| Formula | Space group | Theory | Result |
|---|---|---|---|
| TiW₃ | P4/mmm, tetragonal | r2SCAN meta-GGA | imaginary part of the interband dielectric function at 3 eV 18; imaginary part of the interband dielectric function at 5 eV 18 |
| CuSn₃Y₃ | C2/m, monoclinic | r2SCAN meta-GGA | minimum copper–tin bond distance d_min 2.61 Å; distance between nearest tin atoms 2.98 Å; minimum yttrium–tin bond distance d_min 3.04 Å |
| B₂GeTa₃ | P6₃/mmc, hexagonal | r2SCAN meta-GGA | Drude plasma frequency 4.80 eV; root-mean-square Fermi velocity 5.59 ×10⁵ m/s; ρ·λ 14.2 ×10⁻¹⁶ Ω m²; smallest intraband plasma frequency 4.18 eV; maximum plasma frequency 5.85 eV; best-axis ρλ 10.6 ×10⁻¹⁶ Ω m² |
| ordered Rb₀.₂₅Li₀.₇₅TaO₃ | Im-3, cubic | r2SCAN shifted to the HSE06 gap | refractive index in the long-wavelength limit 2.15; ε_inf 4.60; refractive index n (λ = 589 nm) 2.21; ν_d 24; photon energy hν at the 1 per micron onset of direct absorption 4.52 eV; calculated absorption onset energy minus bandgap 0.09 eV |